DFT results

ordered Hf0.5Zr0.5C(1 1 0) slab (P4/mmm), thickness t = 11.5 Å by PBE+SOC -> DOS within ~0.2 eV of E_F 0.195 states/eV per atom
ordered W0.5Mo0.5CS (Cm) by DFT (LDA) -> DOS within ~0.2 eV of E_F 0.362 states/eV per atom
WTiN2(11-20) slab (P-6m2), thickness t = 5.7 Å by DFT (PBE) -> DOS within ~0.2 eV of E_F 0.762 states/eV per atom
Ti3Nb3Bi2 (R32), (10-10) surface, 4.3 Å film by DFT (r2SCAN) -> DOS within ~0.2 eV of E_F 0.998 states/eV per atom
AlZr2N3 (I4/mmm) by revPBE -> DOS within ~0.2 eV of E_F 0.197 states/eV per atom
bcc indium(0 0 1) slab, thickness t = 9.3 Å by DFT (LDA) (remark: doubtful) -> DOS within ~0.2 eV of E_F 0.480 states/eV per atom
GeSi3C3Sn(11-20) slab (P3m1), thickness t = 8.4 Å by DFT (r2SCAN) -> DOS within ~0.2 eV of E_F 0.202 states/eV per atom
fcc tin(1 1 0) slab, thickness t = 3.4 Å by DFT (PBE) (remark: doubtful) -> DOS within ~0.2 eV of E_F 0.657 states/eV per atom
ordered Ta0.25Nb0.75N (P-6m2) by DFT (PBE) -> DOS within ~0.2 eV of E_F 0.198 states/eV per atom
HfSe(11-20) slab (P-6m2), thickness t = 8.7 Å by WC -> DOS within ~0.2 eV of E_F 0.637 states/eV per atom
FeNi3 (I4/mmm) by DFT (LDA) -> DOS within ~0.2 eV of E_F 1.038 states/eV per atom, average v_F 2.342 10⁵ m/s, spin polarization near E_F -63.73 %, maximum local spin moment 2.637 μ_B [expt.: FeNi3 (Cu3Au type, Pm-3m): ordered moment 2.99 μB (for Fe, ordered state)]
ZrSeTe (P-3m1), two-dimensional structure, 3L by PBE+D2 -> DOS within ~0.2 eV of E_F 0.249 states/eV per atom